SiBiSe3 in No. 162; LDA; average electron effective mass 0.28 mₑ
GaAl3PSb3 in Pm; r2SCAN; average electron effective mass 0.20 mₑ
MgCd2Be2Te5 in No. 119; PBEsol; average electron effective mass 0.15 mₑ
Ca2MgSe3 in Immm; r2SCAN (remark: doubtful); average electron effective mass 0.42 mₑ